First-principles data

interstitial O near the a-HfO2/a-InGaZnO4 interface, 0.7 Å into amorphous InGaZnO4 from interface 1, bonded to 1 In + 1 O at charge +1 and to 1 Ga + 1 In + 1 Zn at charge -2 by TASK (remark: one site in one model; a metastable level in HSE06; the glass itself may hold the carrier; the defect moves or rebonds away from this site; its depth differs with its charge; the same calculation in HSE06 missed its lab check) -> (0/-1) charge transition level above the VBM of amorphous InGaZnO4 2.02 eV
BAs in F-43m, in compression along [110], other stresses relaxed by DFT-r2SCAN -> transverse strain perpendicular to the loading direction and to [001] at 0.8% compressive strain 0.0 %, transverse strain perpendicular to the loading direction and to [001] at 2% compressive strain 0.0 %, transverse strain perpendicular to the loading direction and to [001] at 4% compressive strain 0.1 %, transverse strain perpendicular to the loading direction and to [001] at 6% compressive strain 0.1 %, transverse strain perpendicular to the loading direction and to [001] at 8% compressive strain 0.2 %, transverse strain perpendicular to the loading direction and to [001] at 10% compressive strain 0.1 %
reaction Al(iPr-amd)(CH3)2* → Al(iPr-amd)(CH3)* + CH3* on Al-terminated Ni2Al3(10-11), iPr-amd: N,N'-diisopropylacetamidinate by RPBE//rev-vdW-DF2 (remark: the barrier may be too low, as DFT didn't follow the whole path; the barrier may be far too high, as the path may not begin at the reactant's lowest pose; the reactant is unbound in this method, so this means little) -> Ea from the adsorbed reactant 0.22 eV
amorphous phase of In-Ga-Zn-O with 3:2:1 cation stoichiometry, O atom (bonded to 1 In, 1 Ga and 2 Zn; 3.70 Å from the defect) at interstitial H (charge -1; as a hydroxyl; nearest metals Ga at 2.5 Å, In at 2.6 Å, Zn at 2.6 Å, Zn at 3.0 Å and In at 3.1 Å) by HSE06 on r2SCAN geometries (remark: such values missed their lab check; a learned potential made the glass; it may ionize in a larger cell; metals trap two of the electrons, and in HSE06 such forms are almost never as stable as charge +1; includes a lasting rearrangement of the glass) -> ¹⁷O quadrupolar coupling constant C_Q 2.51 MHz
interfacial diffusion of B along the Ti-terminated Rh(111)–TiN(111) coincidence boundary, commensurate 16:13 interface supercell, rotated 13.9°, TiN strained -0.4%/-0.4% by DFT-PBEsol (remark: the same calculation in r2SCAN missed its lab check; an idealized interface) -> E_segr vs the solute in its ground-state site in bulk Rh (<0 = bound) -0.32 eV
the aqueous cleavage of the In-As bond of In(OH)2(H2O)-AsH2 (a cluster model of InAs) by acetic acid, 3 further explicit waters, etchant at 1 mol/L, a path on which the metal first binds the new group by r2SCAN-D4/SMD//B3LYP-D4 (remark: this method missed its lab check; includes the metal's uptake of water; the metal may hold too few waters) -> complexation free energy at 25 °C (reactant complex minus separated reactants) -31.2 kJ/mol, Gibbs free energy change at 25 °C from the separated reactants to transition state 1 (In-O bond-forming step) -20.0 kJ/mol, free energy of the third transition state (In-As bond breaking) with respect to the isolated reactants at 25 °C 4.2 kJ/mol
gallium monoarsenide in F-43m, #216, V_As at the As core of the vacancy-type Frank partial, Burgers vector b = 1/3⟨111⟩, dislocation line ∥ ⟨110⟩, stacking fault plane (111), most stable core found, defect spacing along the line 16.0 Å by DFT-r2SCAN -> distance of the lowest-energy site from the dislocation core centre, charge state +1 1.4 Å, Voronoi excess volume, before segregation, of its most favourable core site at charge +1 0.8 %
outward diffusion of N at the Al/Ru-terminated RuAl(110) surface, the most weakly bound atom of an adsorbed layer of 5.3 N atoms/nm² (4 per cell), with the others left on the surface, from its most stable site 2.15 to 4.3 Å deep to that up to 2.15 Å deep by rev-vdW-DF2 (remark: not checked against measurements) -> energy barrier for the entire pathway, neglecting zero-point vibrational energy 1.92 eV, ZPE correction to the activation energy -0.04 eV, prefactor of the rate constant at 300 °C 9.8e+12 s⁻¹
AlN in P63mc, ordered alloy with Y on 1 of 4 Al sites, wurtzite structure, neutral Al3YN4 cell of symmetry P3m1, Y fills whole (0001) planes, in tension along [0001], other stresses relaxed by DFT-r2SCAN (remark: the cell distorts with no load, and only one orientation of that was followed; a plane has slipped, so the cell is no longer wurtzite) -> lateral strain ε_lat normal to the plane containing the load axis and [2-1-10] at 13.8% longitudinal tensile strain -1.2 %, lateral strain ε_lat normal to the plane containing the load axis and [2-1-10] at 15% longitudinal tensile strain -1.2 %, lateral strain ε_lat normal to the plane containing the load axis and [2-1-10] at 16.2% longitudinal tensile strain -1.0 %, lateral strain ε_lat normal to the plane containing the load axis and [2-1-10] at 17.5% longitudinal tensile strain -0.9 %
amorphous ZrF4, reaction Zr(py)* + pyridine(g) → Zr(py)2* (py = pyridine) at a top Zr atom (originally bonded to 6 F), 1.39 nm² cell by rev-vdW-DF2//r2SCAN+rVV10 (remark: not checked against measurements; one site of one small amorphous model) -> reaction energy of the ligand's uptake -1.37 eV
monoclinic zirconium(IV) oxide, La–F defect pair (La_{Zr}–F_{O}), charge +1, spin 1/2, on the O site with 3 Zr at a mean 2.09 Å, about C1 symmetry, nucleus: La with 6 O at 2.29 to 2.44 Å and 1 F at 2.32 Å, part of the defect, 2.36 Å from the atom with the most spin by DFT-HSE06 (remark: a lower, rearranged state exists; the isotropic part lacks core polarization) -> smallest-magnitude principal value of the HFC tensor A(¹³⁹La) 77.5 MHz, ¹³⁹La A-tensor principal component (intermediate in magnitude) 78.1 MHz, lanthanum-139 principal hyperfine constant Azz (largest in magnitude) 194 MHz
molybdenum monocarbide in P-6m2, #187, solute Pt atoms, element-rich limits at μi = μi(pure element) or where a vacancy formation energy reaches zero, other compounds neglected by optB86b-vdW on r2SCAN geometries (remark: the same calculation in r2SCAN missed its lab check; this route is in doubt) -> activation energy for C-vacancy-mediated diffusion at equilibrium under Mo-rich conditions, referenced to the most stable site 7.47 eV, equilibrium Ea for C-vacancy-assisted diffusion from the ground-state site, C-rich 8.82 eV
deprotonation of [Mg(C6H6O7)(H2O)3] to [Mg(C6H5O7)(H2O)3]⁻ and H⁺ in aqueous solution, ligand, in any protonation state: citrate by r2SCAN-D4/SMD//B3LYP-D4 with no outer waters and a literature proton hydration energy (remark: the same calculation in ωB97M-V/SMD missed its lab check; the method's mean absolute error on like measurements is 4.0 log units) -> acid dissociation exponent at 25 °C 5.1
cubic scandium sesquioxide in Ia-3, #206, H–F defect pair (H_{i}–F_{O}), charge 0, C1 symmetry, atom: the defect's H, with 4 Sc and 6 O as neighbours by DFT-r2SCAN -> highest single-atom vibrational wavenumber with all other atoms frozen 1386 cm-1, single-atom vibrational frequency along the axis of intermediate stiffness with all other atoms frozen 1232 cm-1, single-atom vibrational frequency in the softest direction with all other atoms frozen 885 cm-1
initial complex of TiH3F with AlH3 on the gas-phase ligand-exchange pathway to TiH4 + AlH2F, singlet spin state by ωB97M-V//ωB97X-D3(BJ) (remark: not checked against measurements) -> H_rel (298 K, separated reactants as zero) -143.5 kJ/mol
non-polar orthorhombic (Pbcn) HfO2 with Sr on 6.25% of the cation sites and Nb on 12.5% of the cation sites, stress-free, one quasi-random Hf26Nb4Sr2O64 cell by DFT-PBEsol (remark: not checked against measurements) -> shortest lattice parameter of the pseudocubic cell 4.950 Å, median of the three pseudocubic lattice parameters 5.184 Å, longest pseudocubic lattice parameter 5.626 Å